DFT results

Na3PS2Se2 in Cc, monoclinic, chemically ordered, Cc by MACE-MPA-0 (machine-learned potential) -> V/N 23.8 Å3/atom
w-AlN by DFT (PBE) -> electron effective mass m* 0.29 m_0
zinc-blende CdS, (110) biaxial strain, ε = -0.5% by DFT (PBEsol) (remark: doubtful) -> static εr 9.8 [expt.: unstrained CdS (P63mc): static permittivity 9.5 (298 K)]
WSSe in R3m, rhombohedral by DFT (PBE) (remark: doubtful: it includes the strain energy of another functional's geometry) -> formation energy -0.67 eV/atom